1. Ge1 Ir1 S1 (P2_1/c): r²SCAN per-atom electron population of the occupied Ge(4s) states 1.5, Ge 4s-band center vs. VBM (occupied states) -8.58 eV, per-atom electron population of the occupied Ge(4p) states 2.5, Ge 4p-band center vs. VBM (occupied states) -3.73 eV, per-atom electron population of the occupied Ir(5d) states 7.9, Ir 5d-band center vs. VBM (occupied states) -2.99 eV
2. Cl8 Cs1 Pu2 Tl1 (P2/m): HSE calculated electronic band gap 3.61 eV
3. Li2 O4 Si1 Sr1 (P3_121): r²SCAN Vzz at the Li nucleus -0.14 ×10²¹ V/m², ηQ(Li) 0.50, magnitude of CQ(Li) 0.136 MHz, Li NQR frequency ν_NQR (highest line) 0.071 MHz, Vzz at the Sr nucleus -6.04 ×10²¹ V/m², ηQ(Sr) 0.88
4. Si2 Sn2 Sr3 (Immm): r²SCAN Vzz at the Sn nucleus -18.2 ×10²¹ V/m², ηQ(Sn) 0.36, Vzz at the Si nucleus -3.46 ×10²¹ V/m², ηQ(Si) 0.35